Ag₂BeSiS₄ (I4̄, tetragonal); AFQMC on cohesion (against r²SCAN); correction by AFQMC to the cohesive energy 0.06 eV per atom